Computed values

We ran HSE06//r2SCAN+rVV10 on the reaction HF(g) → F(surface) + 1/2 H2(g) on silicon (100) surface, initially bare with p(2×2) buckled dimers, with 13.5 × 10¹⁴ F atoms/cm² adsorbed (1.18 nm² supercell) (remark: r2SCAN+rVV10 missed its lab check on metals; a rebuilt layer, which a real surface needn't reach) and found that its ΔEr averaged over coverage from 0 to this value is -1.51 eV. We ran HSE06//r2SCAN+rVV10 on the reaction HCl(g) → HCl(surface, split or whole) on hydroxylated α-Al2O3(1-102), with 4.1 terminal OH and 4.1 bridging OH per nm², after adsorbing 4.9 HCl per nm² (1.22 nm² supercell) (remark: not checked against measurements; the starting surface has a lower form) and found that its ΔEr averaged over coverage from 0 to this value is -1.45 eV and its interval-averaged reaction energy (coverage from 3.3/nm² to the current coverage) is -0.78 eV. When the reaction N(surface) + 3 HCl(g) → 3 Cl(surface) + NH3(g) on originally adsorbate-free β-Si3N4(10-10) with 3.0 × 10¹⁴ N atoms/cm² each replaced by 3 Cl (1.32 nm² supercell) is calculated with RPBE//r2SCAN+rVV10 (remark: not checked against measurements; a rebuilt layer, which a real surface needn't reach; this coverage is unstable against its neighbours, or a lower structure was missed), the interval-averaged reaction energy (coverage from 2.3/nm² to the current coverage) is -3.00 eV. We ran rev-vdW-DF2//r2SCAN+rVV10 on the reaction H(surface) + 1/2 Cl2(g) → Cl(surface) + 1/2 H2(g) on partially Cl-substituted Ge(100)-(2×1):H (one H per dimer atom, 6.3 H nm⁻² exchanged for Cl) (1.28 nm² supercell) (remark: r2SCAN+rVV10 missed its lab check on metals) and found that its ΔEr averaged over coverage from 0 to this value is -1.51 eV. When the reaction H(surface) + HI(g) → I(surface) + H2(g) on 4H-SiC(0001) with each top Si singly capped by H, 6.1 H per nm² of which are replaced by I (0.98 nm² supercell) is calculated with RPBE//r2SCAN+rVV10 (remark: r2SCAN+rVV10 missed its lab check on metals; on the hexagonally stacked one of this polytype's two terraces), the ΔEr averaged over coverage from 0 to this value is 0.08 eV and the interval-averaged reaction energy (coverage from 3.1/nm² to the current coverage) is 0.55 eV. We ran r2SCAN+rVV10 on the reaction OH(surface) + 1/2 F2(g) → F(surface) + 1/2 O2(g) + 1/2 H2(g) on OH/H-terminated GaN(10-10) (OH on every top Ga, H on every top N) with 2.0 OH nm⁻² exchanged for F (0.99 nm² supercell) (remark: not checked against measurements) and found that its ΔEr averaged over coverage from 0 to this value is -0.59 eV. We ran HSE06//r2SCAN+rVV10 on the reaction OH(surface) + 1/2 Cl2(g) → Cl(surface) + 1/2 O2(g) + 1/2 H2(g) on hydroxylated tetragonal SrTiO3(001) (SrO termination, reconstructed) with Sr-Sr bridging OH and lattice OH, after replacing 0.8 OH per nm² with Cl (1.21 nm² supercell) (remark: not checked against measurements) and found that its ΔEr averaged over coverage from 0 to this value is 0.49 eV. When the reaction HF(g) → HF(surface, split or whole) on rearranged form of amorphous SiO2 with OH, after adsorbing 1.4 HF per nm² (1.45 nm² cell) is calculated with RPA@PBEsol//r2SCAN+rVV10 (remark: not checked against measurements; a rebuilt layer, which a real surface needn't reach; one patch of a glass that a learned potential made), the ΔEr averaged over coverage from 0 to this value is -1.04 eV. We ran r2SCAN+rVV10 on the reaction HF(g) → F(surface) + 1/2 H2(g) on half-monolayer (2×1)-O structure on W(110), with O in threefold-coordinated hollows, after adsorbing F at an areal density of 10.6 × 10¹⁴ cm⁻² (1.13 nm² supercell) (remark: this method missed its lab check; a rebuilt layer, which a real surface needn't reach) and found that its ΔEr averaged over coverage from 0 to this value is -0.93 eV. When the reaction HCl(g) → HCl(surface, split or whole) on initially bare m-WO3(001) after adsorption of 5.5 HCl/nm² (1.08 nm² supercell) is calculated with RPBE//r2SCAN+rVV10 (remark: not checked against measurements), the ΔEr averaged over coverage from 0 to this value is -0.03 eV and the interval-averaged reaction energy (coverage from 3.7/nm² to the current coverage) is -0.32 eV. We ran HSE06//r2SCAN+rVV10 on the reaction H(surface) + HF(g) → F(surface) + H2(g) on diamond(111), with one H on each top C atom, after replacing 1.1 H per nm² by F (0.88 nm² supercell) (remark: r2SCAN+rVV10 missed its lab check on metals) and found that its ΔEr averaged over coverage from 0 to this value is 0.84 eV. We ran RPBE//r2SCAN+rVV10 on the reaction HF(g) → HF(surface, split or whole) on reconstruction of the F-bearing fluorinated (10-10) face of hexagonal wurtzite ZnO, after HF adsorption (3.0 molecules nm⁻²) (1.34 nm² supercell) (remark: not checked against measurements; a rebuilt layer, which a real surface needn't reach) and found that its ΔEr averaged over coverage from 0 to this value is 0.06 eV and its interval-averaged reaction energy (coverage from 1.5/nm² to the current coverage) is 0.36 eV.